RPBE//r2SCAN+rVV10 run on chlorinated (-111)-oriented slab of monoclinic HfO2 with 9.2 × 10¹⁴ chlorine atoms per cm², reaction Hf(OCH3)2* + 2 Cl* → Hf vacancy + HfCl2(OCH3)2(g) at a top Hf atom (originally bonded to 4 O and 3 Cl), 1.31 nm² cell (remark: not checked against measurements; includes the strain of a crowded layer; may include a rearrangement of the surface) finished: desorption energy of the etch product = -1.85 eV
r2SCAN+rVV10 run on (0001) surface of fluorinated α-Al2O3, 15.3 F atoms/nm², reaction Al(dmae)* + 2 F* → Al vacancy + AlF2(dmae)(g) (dmae = 2-dimethylaminoethoxide) at a top Al atom (originally bonded to 3 O and 3 F), 1.37 nm² cell (remark: not checked against measurements) finished: desorption energy of the etch product = 3.85 eV
HSE06-D3(BJ)//r2SCAN+rVV10 run on alpha-AlF3 (01-12), 5-fold coordinated site, reaction Al(THF)* + 3 F* → Al vacancy + AlF3(THF)(g) at a top Al atom (originally bonded to 5 F), 1.92 nm² cell (remark: not checked against measurements) finished: desorption energy of the etch product = 5.44 eV